First-principles data

indium metal (In) (No. 63) by PET-OMAD-S (machine-learned potential) (remark: doubtful: it relaxed to a cell whose proportions differ from the given one's by over 8%) => energy per atom referenced to the I4/mmm structure 10.66 meV per atom
Al$_{2}$PtRh (No. 47) by HSE06 (remark: doubtful: it includes the strain energy of another functional's geometry) => energy per atom referenced to the I4/mmm structure 11.32 meV per atom
Ta2Ru (P4/mmm) by r2SCAN+SOC (remark: doubtful: it includes the strain energy of another functional's geometry) => energy per atom referenced to the I4/mmm structure 21.58 meV per atom
Al$_{2}$Ru (No. 63) by rSCAN (remark: doubtful: it includes the strain energy of another functional's geometry) => energy per atom referenced to the I4/mmm structure 64.52 meV per atom
Ir$_{3}$Ru (No. 47) by LDA (remark: doubtful: it includes the strain energy of another functional's geometry) => energy per atom referenced to the I4/mmm structure 7.24 meV per atom
RbCuS (I4/mmm), started as I-4m2 by LDA+U => energy per atom referenced to the I4/mmm structure 0.00 meV per atom